Simulation summary

[DFT-HSE06] CaMgBiH (space group P4/nmm): calculated direct band gap = 1.299 eV, directionally averaged hole effective mass (harmonic mean) = 0.226 mₑ, G_VRH = 24.11 GPa, VRH Young's modulus = 59.86 GPa, elastic stiffness constant C11 = 83.96 GPa, elastic stiffness constant C12 = 17.01 GPa
[RS-DDH] AgNCO (space group Cmcm), -0.8% biaxial strain in the (010) plane: calculated direct band gap = 4.242 eV
[HSE12s] ordered In0.25Al0.75P0.25As0.75 (space group Pmm2), at 8 GPa: calculated direct band gap = 1.849 eV
[HSE06+D3(BJ)] Sc2SiGeS6 (space group R3): calculated direct band gap = 2.106 eV, directionally averaged hole effective mass (harmonic mean) = 2.827 mₑ, G_VRH = 26.67 GPa, VRH Young's modulus = 66.00 GPa, elastic stiffness constant C11 = 131.1 GPa, elastic stiffness constant C12 = 30.66 GPa
[GW (G0W0 from PBE)] In3BP4 (space group Pmm2): calculated direct band gap = 1.121 eV
[N12] BeZn3S4 (space group P-43m), -0.8% uniaxial strain along [001]: calculated direct band gap = 3.118 eV
[N12-SX] CaMg2NSb (space group P4/mmm): calculated direct band gap = 0.437 eV
[DFT-HSE06] Ba3Mg2Cu2P4 (space group P-3m1): calculated direct band gap = 1.404 eV